DFT results

Calculations on TlSbCl6 in C2/m, No. 12 with r²SCAN yield an elastic Debye temperature θ_D of 102.1 K. Calculations on IrZnGa in P-62m, No. 189 with PET-OMat-S (machine-learned potential) yield a C44 of 50.36 GPa, a Poisson's ratio (Voigt–Reuss–Hill average) of 0.356, a longitudinal wave speed c_L in a polycrystal of 4.199 km s⁻¹, a polycrystalline transverse sound velocity of 1.983 km s⁻¹ and an elastic Debye temperature θ_D of 269.3 K. Calculations on SnNb4Ge5 in R3m, No. 160 with MS-B86bl yield an electronic density of states near the Fermi level (within about 0.2 eV) of 0.816 states/eV per atom. Calculations on HfTiAl4 in F-43m with PET-MAD-S 1.6 (machine-learned potential) yield a longitudinal wave speed c_L in a polycrystal of 6.496 km s⁻¹, a polycrystalline transverse sound velocity of 4.121 km s⁻¹ and an elastic Debye temperature θ_D of 531.0 K. Calculations on LuMoN3 in Ama2, No. 40 with r²SCAN yield a conduction-band effective mass of 1.04 m0. Calculations on β-cadmium diphosphide with PET-OMAD-S+D3(BJ) (machine-learned potential) yield a formation enthalpy of -0.1 eV/atom. Calculations on Ga2SiS in I-42d, No. 122 with MACE-MPA-0 (machine-learned potential) yield an average volume per atom of 22 Å³/atom. With PET-OMAD-S (machine-learned potential), we obtain for Hf3ZrCN3 in Pm-3m, No. 221 a Hill shear modulus of 160.4 GPa, a Hill Young's modulus E_H of 396.4 GPa, a C11 of 553.5 GPa, a C12 of 98.25 GPa, a C44 of 126.5 GPa and a Poisson's ratio (Voigt–Reuss–Hill average) of 0.236.